First-principles data

TaN(001)/monoclinic HfO2(001)/TaN(001), C on O's site (2.2 Å into the monoclinic HfO2(001) from the electrode's outer plane; nearest its centre are C at 0.0 Å, Ta at 1.9 Å and Hf at 2.2 Å) in a stack / PBEsol on r²SCAN geometries (remark: atoms' shifts narrowly missed their lab check; one small model of the interface; the stack has a lower, rebuilt form) / initial-state Ta 4f binding-energy shift caused by the defect (one atom 1.9 Å from the defect's centre): -0.69 eV / initial-state Hf 4f binding-energy shift caused by the defect (one atom 2.2 Å from the defect's centre, the lower in value of 2 sorts there): -0.53 eV / initial-state Hf 4f binding-energy shift caused by the defect (one atom 2.2 Å from the defect's centre, the higher in value of 2 sorts there): -0.37 eV / initial-state Hf 4f binding-energy shift caused by the defect (one atom 2.4 Å from the defect's centre): -0.07 eV / initial-state O 1s binding-energy shift caused by the defect (one atom 2.6 Å from the defect's centre): -0.10 eV / initial-state O 1s binding-energy shift caused by the defect (one atom 2.7 Å from the defect's centre): -0.15 eV